Computed values

Calculations on an N dangling bond (backed by three Ga) near the interface of Si3N4 on GaN(1-100) (0.8 Å into the GaN from interface 1) with r²SCAN (remark: one site in one model; the carrier is trapped on other atoms nearby; the same calculation in HSE06 failed its lab check on Si and SiC) yield a thermodynamic charge transition level ε(0/-1) referenced to the GaN valence band maximum of 1.21 eV.
With r²SCAN, we obtain for a near-interface Ga dangling bond (3 × N back bonds) with NH₂ added, SiO₂ on polar GaN faces (0.6 Å into the GaN from its (0001) gallium-face interface with SiO₂ (interface 1)) (remark: one site in one model; a metastable level in HSE06; a lower structure may be missing; the passivant also bonds to other atoms; its depth differs with its charge; the same calculation in HSE06 missed its lab check) a thermodynamic charge transition level ε(+2/+1) referenced to the GaN valence band maximum of 0.30 eV.